compound	case	method	remark	result
silanol-terminated SiO2 (α-cristobalite, (101) face) with 4.9 single ≡Si–OH sites per nm²	N atom (in C4H14N3Zr; bonded to 2 C and Zr; one of 2 alike) of the adsorbed product of the step O-Zr(NMe2)3* + NH3 → O-Zr(NH2)(NMe2)2* + HNMe2 (earlier: Zr(NMe2)4 binds at O-H and loses NMe2 as HNMe2), θ = 0.61 nm⁻²	r2SCAN ΔSCF on r2SCAN+rVV10 geometries	its lab check passed, but had no case like this; the product may have lower forms	N 1s binding energy (referenced to the vacuum level of the adsorbate-free surface, calibrated to one measured line) 403.02 eV
(0001)-oriented β-Si3N4 with surface concentrations of 6.0 × 10¹⁴ NH2/cm² and 6.0 × 10¹⁴ NH/cm²	surface N atom (bonded to 2 H and Si, and to Hf of the adsorbate; donating an H bond to N; 0.1 Å above the adsorbate-free surface's top heavy atom) beside intact adsorbed Hf(OiPr)4, θ = 0.67 nm⁻²	PBEsol ΔSCF on r2SCAN+rVV10 geometries	its lab check passed, but had no case like this	N 1s binding energy (referenced to the vacuum level of the adsorbate-free surface, calibrated to one measured line) 402.43 eV; N 1s core-level shift with respect to the substrate line 1.88 eV